First-principles data

Cl-doped amorphous In-Zn-O (one Cl_O, In:Zn = 1:3), at the oxygen position bound to zinc at 1.98, 2.03 and 2.04 Å and to indium at 2.06 Å before defect formation
functional: hybrid DFT (HSE06)
remark: a learned potential made the glass; not checked against measurements; one site in one model
Fermi level, counted upwards from the conduction band minimum, at which the ion takes two electrons and parts into a neutral O vacancy and a distant ion (charge +1): 0.53 eV

α-cristobalite SiO$_{2}$(101) slab bearing 4.9 single silanols (≡Si-OH) per square nanometer of surface, band of the rock of CH3 bonded to Si (mixed with the antisymmetric Si-C stretch of CH3 bonded to Si; the 2nd highest in wavenumber of 3 such; 2 modes per cell) at the reacting site before the step O-SiMe3* + SiH(NMe2)3 → O-SiH(NMe2)2* + SiMe3(NMe2) (earlier: SiMe3(NMe2) binds at O-H and loses NMe2 as HNMe2), cell covering 1.6 square nanometres
functional: DFT (PBEsol)
remark: not checked against measurements; rough, from few k-points
IR band intensity per simulation cell (sum over both field directions parallel to the surface): 96 km/mol

the reaction CH3O* → CH3* + O* on Al/Ru-terminated RuAl(110)
functional: RPBE//rev-vdW-DF2
reaction barrier measured from the adsorbed reactant: 1.22 eV

germanium, Y substitutional, at the measured lattice, charge 0, spin 1/2, about C3v symmetry, nucleus: Ge with 4 Ge at 2.46 to 2.52 Å, 2.52 Å from the atom with the most spin, mean of 3 alike
functional: DD-PBE0 on HSE06 geometries
remark: this charge is never the stable one; probably depends on the cell's size; sensitive to the k-mesh; the isotropic part lacks core polarization
isotropic component of the germanium-73 hyperfine tensor: -10.4 MHz
⁷³Ge dipolar hyperfine constant T (A∥ = a$_{iso}$ + 2T): -1.36 MHz

pristine In$_{0.5}$Ga$_{0.5}$As (110) facet, O atom (bonded to Mo) of intact adsorbed MoO2Cl2, adsorbate coverage of 0.69 per nm²
functional: r²SCAN ΔSCF on r²SCAN+rVV10 geometries
remark: its lab check passed, but had no case like this; the alloy is an ordered stand-in; less sure, as electrons probably drifted into a level that the hole pulls down
binding energy E$_{b}$ of the oxygen 1s level with respect to the vacuum level of the surface without adsorbates (calibrated to one measured line): 535.65 eV

reaction Rh(EtCp)(cod)* → Rh(EtCp)* + cod* on Rh(111) precovered with 1.3 (EtCp) per nm², 1.57 nm² cell, cod: 1,5-cyclooctadiene
functional: rev-vdW-DF2
remark: this method missed its lab check on clean surfaces' barriers; any barrier to entering the layer is left out; DFT didn't follow the whole path
saddle-point energy with respect to the gaseous reactant: 0.24 eV

ruthenium metal [P6$_{3}$/mmc], substrate-free layer, 1.17 nm thick, parallel to the (10$\bar{1}$0) plane, 10-layer slab, Ru-terminated on both sides with an as-cut outer interlayer spacing of 0.78 Å, ordered H adlayer on the top surface at 8.7 atoms/nm², transport along [1$\bar{2}$10] at 300 K
functional: RPBE on rescaled r²SCAN geometries
remark: not checked against measurements; functionals differ widely on its moments
ballistic conductance per unit width for a Fermi level shift of -0.2 eV: 19.3 G₀/nm
ballistic conductance per unit width for a Fermi level shift of -0.1 eV: 19.5 G₀/nm
ballistic conductance per unit width for a Fermi level shift of +0.1 eV: 19.0 G₀/nm
ballistic conductance per unit width for a Fermi level shift of +0.2 eV: 19.0 G₀/nm

elementary step CpZrCl3* + AlI$_{2}$* → CpZrCl2* + AlClI$_{2}$* on ZrAl$_{3}$(110) (D0_23, Al-terminated)
functional: harmonic transition-state theory on optB88-vdW//rev-vdW-DF2
remark: the same calculation in rev-vdW-DF2 missed its lab check on barriers
log10 of the forward rate constant in s⁻¹ at 200 °C, per site at unit coverages: 9.7
log10 of the forward rate constant in s⁻¹ at 300 °C, per site at unit coverages: 10.2
log10 of the forward rate constant in s⁻¹ at 400 °C, per site at unit coverages: 10.5
log10 of the backward rate constant in site⁻¹ s⁻¹ at 300 °C and unit coverages: 6.7

MgZnSe2 [P-4m2], interstitial Mo, an ordered alloy
functional: DD-RSH-CAM
remark: a lower state may be missing; this method missed its lab check on levels
zero-phonon line for hole capture in charge state +1: 2.11 eV
E$_{rel}$ (h⁺ capture at q = +1): 0.33 eV
average vibrational quantum for hole capture by a center of charge +1: 29 meV
HR factor S, lower limit (h⁺ capture, charge state +1): 11.6
ΔE$_{b}$ (classical, nonradiative hole capture, q = +1): 2.37 eV
vertical emission energy for radiative hole capture by the +1 state: 1.78 eV

amorphous AlOF model, ligand transfer F* + Zn(CH3)2 → CH3* + ZnF(CH3), which hands CH3 to a top Al atom (originally bonded to 4 F and 2 O), simulation cell with a 1.39 nm² cross-section parallel to the surface
functional: HSE06-D3(BJ)//r²SCAN+rVV10
remark: r2SCAN+rVV10 missed its lab check on barriers; a higher saddle may lie on the way; a lower path may exist; a more strongly bound state lies off this path; one site of one small amorphous model; the barrier may be largely the molecule's release from another site; the starting site has a lower form
overall barrier height with desorption, max(E$_{j}$ − E$_{i}$) for state j after state i: 1.79 eV

clean Ni(111), ordered monolayer of the alkyne C10H18 (R-C≡CH → RCC* + ½ H2, R = octyl)
functional: r²SCAN+rVV10 on rev-vdW-DF2 geometries
remark: not checked against measurements; a small difference, which magnifies errors
reaction energy per additional molecule as coverage goes from 3.85 to 4.81 nm⁻² (negative if favourable): -2.8 eV
reaction energy per additional molecule as coverage goes from 4.81 to 5.50 nm⁻² (negative if favourable): -2.4 eV

amorphous indium-gallium oxide (1:1 In:Ga), Ga atom (bonded to 4 O; 3.15 Å from the defect) at interstitial H (charge -1; as a hydroxyl; nearest metals In at 2.4 Å, Ga at 2.4 Å, Ga at 2.5 Å, Ga at 2.8 Å and Ga at 3.1 Å)
functional: DFT (r2SCAN)
remark: such values missed their lab check; a learned potential made the glass; it may ionize in a larger cell; metals trap two of the electrons, and in HSE06 such forms are almost never as stable as charge +1
⁷¹Ga quadrupole coupling constant (C_Q): 15.9 MHz
EFG tensor asymmetry: 0.87

gas-phase dissociative ionization e⁻ + Ga(NH2)(NHtBu)2 → Ga(NH2)(NHtBu) + NHtBu⁺ (rearranged) + 2 e⁻
functional: ωB97M-V//ωB97X-D3(BJ)
remark: not checked against measurements
0 K thermochemical threshold energy: 8.48 eV

Ru(CH$_{2}$CHCH$_{2}$)$_{2}$(cod) + Si$_{2}$H$_{6}$ → Ru(CH$_{2}$CHCH$_{2}$)(SiH$_{3}$)(cod) + SiH$_{3}$CH$_{2}$CHCH$_{2}$ (silylation, gas phase), cod: 1,5-cyclooctadiene
functional: ωB97M-V//ωB97X-D3(BJ)
transmission coefficient κ (Eckart tunneling, highest TS, 100 °C): 1
transmission coefficient κ (Eckart tunneling, highest TS, 200 °C): 1
transmission coefficient κ (Eckart tunneling, highest TS, 300 °C): 1
transmission coefficient κ (Eckart tunneling, highest TS, 400 °C): 1

beta-gallium(III) oxide [C2/m], Si-on-Ga substitution next to a Li-on-Ga substitution, charge 0, spin 1/2, on the Ga site with 4 O at a mean 1.84 Å and the Ga site with 4 O at a mean 1.84 Å, about C1 symmetry, nucleus: Ga with 4 O at 1.83 to 1.87 Å, 3.34 Å from the atom with the most spin
functional: r²SCAN on HSE06 geometries
⁶⁹Ga quadrupole coupling constant: 16.0 MHz
Voronoi spin population of the atom: -0.002 electrons

intact Al–O bond near the amorphous Al$_{2}$O$_{3}$/amorphous SiO$_{2}$ interface, 0.1 Å into the amorphous Al2O3 from interface 2, total charge 0, reaction: Al-O + H2 → Al-H + H-O
functional: r²SCAN+rVV10 + transition-state theory with a kT/h prefactor
remark: one path at one site in one model; the bonds that change differ from those named; more than one step, with one saddle converged; not checked against measurements
common logarithm of the forward rate coefficient in s⁻¹, with zero-point correction, at 125 °C: -13.3
common logarithm of the forward rate coefficient in s⁻¹, with zero-point correction, at 400 °C: -2.3
common logarithm of the zero-point-corrected back-reaction rate in s⁻¹ at 125 °C: -0.4
common logarithm of the zero-point-corrected back-reaction rate in s⁻¹ at 400 °C: 5.2

Ni solute at the Σ13 (320)/[001] symmetrical tilt grain boundary of fcc Cu, segregation site: most open Cu, boundary area per solute atom = 0.69 nm²
functional: DFT (r2SCAN)
remark: this method missed its lab check
segregation energy from substitutional solution in bulk copper (negative when the solute is bound): 0.20 eV

the aqueous cleavage of the Si-O bond of Si(OSiH3)(OH)2-OSiH3 (a cluster model of SiO2) by HF2⁻, 4 further explicit waters, etchant at 1 mol/L, an alternative to the lowest path found, associative path
functional: PBE0-D3(BJ)/SMD//B3LYP-D4
remark: this method missed its lab check
effective activation Gibbs energy at 25 °C (maximum rise above the lowest preceding minimum, reactants included): 61.4 kJ mol⁻¹

hydroxylated monoclinic ZrO2(001), with 7.5 bridging OH per nm², band of the Hf-Cl stretch of Cl bonded to Hf (2 modes per cell) at the reacting site after the step O-H* + HfCl4 → O-HfCl3* + HCl, 1.1 nm² cell
functional: r²SCAN+rVV10
remark: the product may have lower forms; less sure, as it couples to atoms that were held
contribution of the assigned motion to the band: 55 %

bilayer of GaSe-type In2SSe (S-In-In-Se from the bottom) on InSe in AbbA CbbC stacking, anion positions in capital letters, lowest plane first, strained to remove the lattice mismatch
functional: rev-vdW-DF2
remark: not checked against measurements; sensitive to the choice of valence shells
energy referenced to the AbbA BaaB stacking configuration: -7.76 meV per unit cell
interlayer spacing d (between the facing atomic planes): 2.889 angstrom

In-Ga-Zn oxide (amorphous, 3:1:1 metal atomic ratio), O atom (bonded to 3 In at 2.07 to 2.17 Å), pristine structure from quench run 8
functional: HSE06 on r²SCAN geometries
remark: such values missed their lab check; a learned potential made the glass
NQCC C_Q for ¹⁷O: 4.48 MHz

pristine GaAs (110) facet, surface Ga atom (bonded to 3 As, and to N of the adsorbate; 0.2 Å below the adsorbate-free surface's top heavy atom) beside intact adsorbed HfCp(NMe2)3, adsorbate coverage of 0.74 per nm²
functional: r²SCAN on r²SCAN+rVV10 geometries
Bader charge on Ga in the ground state: 0.87 e
Bader charge of Ga with the core hole (hole charge included): 0.84 e

low-density a-InGaZnO$_{4}$ model with ρ = 5.53 g·cm⁻³, O atom (neighbours In at 2.06 Å (which has 5 O), In at 2.07 Å (5 O), In at 2.23 Å (6 O)), non-defective cell, melt-quench realization 7, spectrum broadened by 1 eV, photon energies calibrated using the experimental ZnO peak
functional: r²SCAN with a full core hole
remark: not checked against measurements; a learned potential made the glass
maximum cross-section σ$_{max}$ of the 1st of 2 O K-edge absorption peaks: 1.05 Mb
O K-edge absorption cross section at the 2nd of 2 peaks: 0.78 Mb

amorphous In-Ga-Zn oxide (In:Ga:Zn = 2:1:2), O atom (neighbours Ga at 2.04 Å (which has 5 O), In at 2.21 Å (6 O), In at 2.27 Å (6 O), In at 2.29 Å (6 O)), defect-free, quenched sample 7, 1 eV broadening, energy scale calibrated to ZnO's measured peak
functional: LAK with a full core hole on r²SCAN geometries
remark: such values missed their lab check; a learned potential made the glass
oxygen K-edge XAS onset (0.25 Mb cross-section threshold): 531.53 eV
O K-edge XAS centroid (528–548 eV): 538.25 eV
E$_{peak}$ (O K-edge XAS, peak 1 of 2): 533.9 eV
energy of the 2nd of 2 peaks in the O K-edge XANES: 538.6 eV